Simulation summary

Task: estimate the r2SCAN+SOC result for Au2BaGeSe3S (P1).
Answer: valence-band spin splitting Δ_v 27 meV, linear spin-splitting coefficient for holes 0.28 eV Å, magnitude of the conduction-band spin splitting 5 meV and conduction-band spin-splitting constant α 0.17 eV Å

Q: What does r2SCAN+SOC give for C6H6AgClN4O4 (P-1)?
A: The valence-band spin splitting Δ_v is 0.00 meV, the linear spin-splitting coefficient for holes is 0.00 eV Å, the magnitude of the conduction-band spin splitting is 0.00 meV and the conduction-band spin-splitting constant α is 0.00 eV Å.

Q: What does r2SCAN+SOC give for Li2BH6N (R-3)?
A: The valence-band spin splitting Δ_v is 0.00 meV, the linear spin-splitting coefficient for holes is 0.00 eV Å, the magnitude of the conduction-band spin splitting is 0.00 meV and the conduction-band spin-splitting constant α is 0.00 eV Å.

Task: estimate the r2SCAN+SOC result for CdNa2F4 (Pbam).
Answer: valence-band spin splitting Δ_v 0.00 meV, linear spin-splitting coefficient for holes 0.00 eV Å, magnitude of the conduction-band spin splitting 0.00 meV and conduction-band spin-splitting constant α 0.00 eV Å

Q: What does r2SCAN+SOC give for C8H16Ag2N8Pt (P-1)?
A: The valence-band spin splitting Δ_v is 0.00 meV, the linear spin-splitting coefficient for holes is 0.00 eV Å, the magnitude of the conduction-band spin splitting is 0.00 meV and the conduction-band spin-splitting constant α is 0.00 eV Å.

Q: What does r2SCAN+SOC give for TaFrBr6 (C2/c)?
A: The valence-band spin splitting Δ_v is 0.00 meV, the linear spin-splitting coefficient for holes is 0.00 eV Å, the magnitude of the conduction-band spin splitting is 0.00 meV and the conduction-band spin-splitting constant α is 0.00 eV Å.

Task: estimate the r2SCAN+SOC result for Al2Ca3N4 (Pnna).
Answer: valence-band spin splitting Δ_v 0.00 meV, linear spin-splitting coefficient for holes 0.00 eV Å, magnitude of the conduction-band spin splitting 0.00 meV and conduction-band spin-splitting constant α 0.00 eV Å

Task: estimate the r2SCAN+SOC result for MgP (P42/mnm).
Answer: valence-band spin splitting Δ_v 0.00 meV, linear spin-splitting coefficient for holes 0.00 eV Å, magnitude of the conduction-band spin splitting 0.00 meV and conduction-band spin-splitting constant α 0.00 eV Å

Task: estimate the r2SCAN+SOC result for ZrCeSrBaO6 (P-1).
Answer: valence-band spin splitting Δ_v 0.00 meV, linear spin-splitting coefficient for holes 0.00 eV Å, magnitude of the conduction-band spin splitting 0.00 meV and conduction-band spin-splitting constant α 0.00 eV Å

Q: What does r2SCAN+SOC give for Na2Cs3I3Br2 (I4/mmm)?
A: The valence-band spin splitting Δ_v is 0.00 meV, the linear spin-splitting coefficient for holes is 0.00 eV Å, the magnitude of the conduction-band spin splitting is 0.00 meV and the conduction-band spin-splitting constant α is 0.00 eV Å.

Task: estimate the r2SCAN+SOC result for Mg3Ba2H10 (C2/m).
Answer: valence-band spin splitting Δ_v 0.00 meV, linear spin-splitting coefficient for holes 0.00 eV Å, magnitude of the conduction-band spin splitting 0.00 meV and conduction-band spin-splitting constant α 0.00 eV Å

Task: estimate the r2SCAN+SOC result for Ba2CdO2Br2 (C2/m).
Answer: valence-band spin splitting Δ_v 0.00 meV, linear spin-splitting coefficient for holes 0.00 eV Å, magnitude of the conduction-band spin splitting 0.00 meV and conduction-band spin-splitting constant α 0.00 eV Å

Task: estimate the r2SCAN+SOC result for AlSc2K3Se6 (C2/m).
Answer: valence-band spin splitting Δ_v 0.00 meV, linear spin-splitting coefficient for holes 0.00 eV Å, magnitude of the conduction-band spin splitting 0.00 meV and conduction-band spin-splitting constant α 0.00 eV Å

Task: estimate the r2SCAN+SOC result for C12H30I4N2 (C2/m).
Answer: valence-band spin splitting Δ_v 0.00 meV, linear spin-splitting coefficient for holes 0.00 eV Å, magnitude of the conduction-band spin splitting 0.00 meV and conduction-band spin-splitting constant α 0.00 eV Å

Task: estimate the r2SCAN+SOC result for CeAgLiCl6 (P-31c).
Answer: valence-band spin splitting Δ_v 0.00 meV, linear spin-splitting coefficient for holes 0.00 eV Å, magnitude of the conduction-band spin splitting 0.00 meV and conduction-band spin-splitting constant α 0.00 eV Å

Q: What does r2SCAN+SOC give for CdZnS2 (Pmn21)?
A: The valence-band spin splitting Δ_v is 0.00 meV and the magnitude of the conduction-band spin splitting is 0.00 meV.

Q: What does r2SCAN+SOC give for BiKTe2 (R-3m)?
A: The valence-band spin splitting Δ_v is 0.00 meV, the linear spin-splitting coefficient for holes is 0.00 eV Å, the magnitude of the conduction-band spin splitting is 0.00 meV and the conduction-band spin-splitting constant α is 0.00 eV Å.

Q: What does r2SCAN+SOC give for PTeCl9 (Ima2)?
A: The valence-band spin splitting Δ_v is 3 meV and the magnitude of the conduction-band spin splitting is 0.00 meV.

Q: What does r2SCAN+SOC give for ScKGeCl6 (P-31c)?
A: The valence-band spin splitting Δ_v is 0.00 meV, the linear spin-splitting coefficient for holes is 0.00 eV Å, the magnitude of the conduction-band spin splitting is 0.00 meV and the conduction-band spin-splitting constant α is 0.00 eV Å.

Task: estimate the r2SCAN+SOC result for Bi3Al2Rb3 (Cmcm).
Answer: valence-band spin splitting Δ_v 0.00 meV, linear spin-splitting coefficient for holes 0.00 eV Å, magnitude of the conduction-band spin splitting 0.00 meV and conduction-band spin-splitting constant α 0.00 eV Å

Q: What does r2SCAN+SOC give for In2Tl3RbBr6 (C2/m)?
A: The valence-band spin splitting Δ_v is 0.00 meV, the linear spin-splitting coefficient for holes is 0.00 eV Å, the magnitude of the conduction-band spin splitting is 0.00 meV and the conduction-band spin-splitting constant α is 0.00 eV Å.

Q: What does r2SCAN+SOC give for Zr7O11N2 (P1)?
A: The valence-band spin splitting Δ_v is 0.00 meV and the magnitude of the conduction-band spin splitting is 0.00 meV.

Task: estimate the r2SCAN+SOC result for Rh2S2BrCl (Cm).
Answer: valence-band spin splitting Δ_v 12 meV, linear spin-splitting coefficient for holes 0.10 eV Å and magnitude of the conduction-band spin splitting 0.00 meV

Q: What does r2SCAN+SOC give for Pb2BaRb2S4 (C2/m)?
A: The valence-band spin splitting Δ_v is 0.00 meV, the linear spin-splitting coefficient for holes is 0.00 eV Å, the magnitude of the conduction-band spin splitting is 0.00 meV and the conduction-band spin-splitting constant α is 0.00 eV Å.